## zircon-type HfSiO4, Hf monovacancy (V_Hf), charge -2
r2SCAN results
remark: such values missed their lab check, which had only other elements; the frozen core may make Hf's shifts 10 to 20% too large
Hf 4f binding energy shift relative to defect-free bulk in the initial-state approximation (single atom 3.5 Å from the defect centre): -1.15 eV
initial-state Hf 4f core-level binding energy shift relative to pristine bulk for an atom 3.6 Å from the defect center (3rd highest value among 3 inequivalent site types at that distance): -1.15 eV
initial-state Hf 4f core-level binding energy shift relative to the pristine crystal for an atom 3.6 Å from the defect center (2nd highest value among 3 inequivalent site types at that distance): -0.79 eV
initial-state Hf 4f ΔBE referenced to the defect-free host (1 atom, distance to defect center 3.6 Å, algebraic maximum over 3 nonequivalent sites at that distance): -0.46 eV

## monoclinic HfO2 (space group P2_1/c, No. 14), Cu interstitial (Cu_i), charge +1
r2SCAN results
remark: such values missed their lab check, which had only other elements; the frozen core may make Hf's shifts 10 to 20% too large
Hf 4f binding energy shift relative to defect-free bulk in the initial-state approximation (single atom 3.3 Å from the defect centre): 0.30 eV

## ZrHfO4 (space group Pc, No. 7), substitutional Ta on the Hf site (Ta_Hf), polar orthorhombic phase, Hf and Zr in alternate (001) planes, charge +1
r2SCAN results
remark: such values missed their lab check, which had only other elements; the frozen core may make Hf's shifts 10 to 20% too large
initial-state contribution to the Hf 4f XPS binding-energy shift from the pristine crystal, averaged over 2 atoms 3.5 Å from the defect centre: 0.15 eV
Hf 4f binding energy shift relative to defect-free bulk in the initial-state approximation (single atom 3.8 Å from the defect centre): 0.19 eV